Calculated properties

PET-OMat-S (machine-learned potential) run on Nb2P3 (No. 12) finished: shear modulus (VRH average) = 49.27 GPa, modulus of elasticity (Hill average) = 126.4 GPa, VRH Poisson's ratio = 0.283, aggregate compressional wave velocity VP = 5.627 km/s, S-wave velocity of the polycrystalline material = 3.096 km/s, Debye temperature derived from elastic moduli = 391.9 K
PET-OMat-S (machine-learned potential) run on Co4Pd4Pt5 (No. 87) finished: shear modulus (VRH average) = 76.37 GPa, modulus of elasticity (Hill average) = 200.7 GPa, elastic tensor component C11 = 250.3 GPa, elastic tensor component C12 = 136.0 GPa, elastic tensor component C13 = 148.7 GPa, elastic tensor component C33 = 248.6 GPa
PET-MAD-S 1.6 (machine-learned potential) run on AlB4N3As2 (No. 160) finished: shear modulus (VRH average) = 63.45 GPa, modulus of elasticity (Hill average) = 171.1 GPa, elastic tensor component C11 = 246.9 GPa, elastic tensor component C12 = 191.8 GPa, elastic tensor component C13 = 87.26 GPa, elastic tensor component C33 = 484.8 GPa
r²SCAN run on Mn2SeTe (No. 156), with the lattice vectors of Cd2SeTe finished: shear modulus (VRH average) = 15.11 GPa, modulus of elasticity (Hill average) = 38.96 GPa, elastic tensor component C11 = 51.66 GPa, elastic tensor component C12 = 21.61 GPa, elastic tensor component C13 = 18.35 GPa, elastic tensor component C33 = 57.26 GPa
PBEsol run on Ba2CdWO6 (No. 225), with the lattice vectors of Ba2MnWO6 finished: shear modulus (VRH average) = 71.87 GPa, modulus of elasticity (Hill average) = 191.1 GPa, elastic tensor component C11 = 317.1 GPa, elastic tensor component C12 = 121.4 GPa, elastic tensor component C44 = 58.35 GPa
PET-OMAD-S+D3(BJ) (machine-learned potential) run on Y5Sc3Bi6As2 (No. 166) finished: shear modulus (VRH average) = 40.82 GPa, modulus of elasticity (Hill average) = 103.1 GPa, elastic tensor component C11 = 124.2 GPa, elastic tensor component C12 = 37.36 GPa, elastic tensor component C13 = 56.07 GPa, elastic tensor component C33 = 105.4 GPa
MACE-MPA-0 (machine-learned potential) run on Mn5Co6Ga (No. 65) finished: shear modulus (VRH average) = 102.1 GPa, modulus of elasticity (Hill average) = 257.4 GPa, VRH Poisson's ratio = 0.261, aggregate compressional wave velocity VP = 6.231 km/s, S-wave velocity of the polycrystalline material = 3.546 km/s, Debye temperature derived from elastic moduli = 514.0 K
PET-OMat-S (machine-learned potential) run on NiS2O7 (No. 2) finished: shear modulus (VRH average) = 20.73 GPa, modulus of elasticity (Hill average) = 53.54 GPa, VRH Poisson's ratio = 0.292, aggregate compressional wave velocity VP = 4.984 km/s, S-wave velocity of the polycrystalline material = 2.703 km/s, Debye temperature derived from elastic moduli = 374.8 K
PET-OMAD-S+D3(BJ) (machine-learned potential) run on KSrBi (No. 129) finished: shear modulus (VRH average) = 7.18 GPa, modulus of elasticity (Hill average) = 18.68 GPa, elastic tensor component C11 = 27.34 GPa, elastic tensor component C12 = 3.93 GPa, elastic tensor component C13 = 12.72 GPa, elastic tensor component C33 = 31.41 GPa
SevenNet-0 (machine-learned potential) run on RuGe4 (P3121) finished: shear modulus (VRH average) = 10.76 GPa, modulus of elasticity (Hill average) = 31.09 GPa, elastic tensor component C11 = 103.7 GPa, elastic tensor component C12 = 82.29 GPa, elastic tensor component C13 = 89.84 GPa, elastic tensor component C33 = 117.3 GPa
PET-OMAD-S (machine-learned potential) run on ZrAgSn (No. 62) finished: shear modulus (VRH average) = 43.75 GPa, modulus of elasticity (Hill average) = 115.5 GPa, VRH Poisson's ratio = 0.320, aggregate compressional wave velocity VP = 4.349 km/s, S-wave velocity of the polycrystalline material = 2.237 km/s, Debye temperature derived from elastic moduli = 274.2 K
PET-MAD-S 1.6 (machine-learned potential) run on La3Cu2Ga4 (No. 12) finished: shear modulus (VRH average) = 27.80 GPa, modulus of elasticity (Hill average) = 71.93 GPa, VRH Poisson's ratio = 0.293, aggregate compressional wave velocity VP = 3.769 km/s, S-wave velocity of the polycrystalline material = 2.038 km/s, Debye temperature derived from elastic moduli = 239.2 K
PET-OMAD-S (machine-learned potential) run on CaInBr3 (No. 160) finished: shear modulus (VRH average) = 7.58 GPa, modulus of elasticity (Hill average) = 19.84 GPa, elastic tensor component C11 = 27.92 GPa, elastic tensor component C12 = 11.62 GPa, elastic tensor component C13 = 13.36 GPa, elastic tensor component C33 = 23.14 GPa
PET-OMat-S (machine-learned potential) run on Ti2CoAl5 (No. 12) finished: shear modulus (VRH average) = 50.55 GPa, modulus of elasticity (Hill average) = 130.7 GPa, VRH Poisson's ratio = 0.293, aggregate compressional wave velocity VP = 6.623 km/s, S-wave velocity of the polycrystalline material = 3.585 km/s, Debye temperature derived from elastic moduli = 480.0 K
SevenNet-0 (machine-learned potential) run on HfZr5C6 (P6/mmm) finished: shear modulus (VRH average) = 95.62 GPa, modulus of elasticity (Hill average) = 252.1 GPa, VRH Poisson's ratio = 0.318, aggregate compressional wave velocity VP = 6.950 km/s, S-wave velocity of the polycrystalline material = 3.589 km/s, Debye temperature derived from elastic moduli = 506.6 K
Stillinger-Weber (force field) run on Cd4HgTe2Se3 (Cm) finished: shear modulus (VRH average) = 23.04 GPa, modulus of elasticity (Hill average) = 59.57 GPa, VRH Poisson's ratio = 0.293, aggregate compressional wave velocity VP = 3.538 km/s, S-wave velocity of the polycrystalline material = 1.915 km/s, Debye temperature derived from elastic moduli = 204.3 K
PBEsol run on MgCd2SSe2 (No. 44) finished: shear modulus (VRH average) = 15.91 GPa, modulus of elasticity (Hill average) = 43.41 GPa, VRH Poisson's ratio = 0.364, aggregate compressional wave velocity VP = 4.007 km/s, S-wave velocity of the polycrystalline material = 1.852 km/s
PET-OMat-S (machine-learned potential) run on Ba2SnBi2 (No. 36) finished: shear modulus (VRH average) = 10.46 GPa, modulus of elasticity (Hill average) = 27.13 GPa, VRH Poisson's ratio = 0.297, aggregate compressional wave velocity VP = 2.371 km/s, S-wave velocity of the polycrystalline material = 1.274 km/s, Debye temperature derived from elastic moduli = 122.0 K
PET-OMat-S (machine-learned potential) run on La3PdGa5 (P-62m) finished: shear modulus (VRH average) = 30.02 GPa, modulus of elasticity (Hill average) = 77.51 GPa, elastic tensor component C11 = 82.35 GPa, elastic tensor component C12 = 44.70 GPa, elastic tensor component C13 = 48.49 GPa, elastic tensor component C33 = 115.8 GPa
PBEsol run on ZnMg3S4 (No. 215) finished: shear modulus (VRH average) = 14.71 GPa, modulus of elasticity (Hill average) = 37.39 GPa, elastic tensor component C11 = 48.79 GPa, elastic tensor component C12 = 16.44 GPa, elastic tensor component C44 = 13.81 GPa
PET-MAD-S 1.6 (machine-learned potential) run on NbTiCSi (No. 160) finished: shear modulus (VRH average) = 104.1 GPa, modulus of elasticity (Hill average) = 259.9 GPa, elastic tensor component C11 = 283.1 GPa, elastic tensor component C12 = 98.48 GPa, elastic tensor component C13 = 111.5 GPa, elastic tensor component C33 = 354.1 GPa
PET-OMat-S (machine-learned potential) run on rocksalt rubidium hydride finished: shear modulus (VRH average) = 8.55 GPa, modulus of elasticity (Hill average) = 20.39 GPa, elastic tensor component C11 = 23.76 GPa, elastic tensor component C12 = 4.66 GPa, elastic tensor component C44 = 7.95 GPa, VRH Poisson's ratio = 0.192
MACE-MPA-0 (machine-learned potential) run on CeYAg4In2 (No. 123) finished: shear modulus (VRH average) = 24.90 GPa, modulus of elasticity (Hill average) = 66.46 GPa, elastic tensor component C11 = 105.1 GPa, elastic tensor component C12 = 37.76 GPa, elastic tensor component C13 = 56.84 GPa, elastic tensor component C33 = 88.99 GPa
PET-OMat-S (machine-learned potential) run on Hf6VCrMn8 (No. 139), with the lattice vectors of Ti6VCrMn8 finished: shear modulus (VRH average) = 87.33 GPa, modulus of elasticity (Hill average) = 238.0 GPa, elastic tensor component C11 = 402.8 GPa, elastic tensor component C12 = 270.6 GPa, elastic tensor component C13 = 196.2 GPa, elastic tensor component C33 = 468.6 GPa